Computed values

- clean (0001) surface of ruthenium, surface Ru atom (bonded to H and 9 Ru, and to C of the adsorbate; level with the adsorbate-free surface's top heavy atom) beside intact adsorbed CH2, coverage 0.99 per nm²: RPBE ΔSCF on r2SCAN+rVV10 geometries Ru 3d5/2 binding energy (referenced to the Fermi level, calibrated to one measured line) 279.82 eV, ΔBE(Ru 3d5/2) vs. the substrate peak -0.17 eV
- bare RuAl (110) substrate, surface Ru atom (bonded to 6 Al and 4 Ru, and to C and W of the adsorbate; 0.1 Å above the adsorbate-free surface's top heavy atom; one of 2 alike) beside reacted W(CO)6 (split into C4O4W (on Al and Ru) and 2 × CO (on Ru)), coverage 1.00 per nm²: r2SCAN ΔSCF on r2SCAN+rVV10 geometries (remark: its lab check passed, but had no case like this; its calibration, in a metal, may not carry over; other products may be lower) Ru 3d5/2 binding energy (referenced to the Fermi level, calibrated to one measured line) 279.16 eV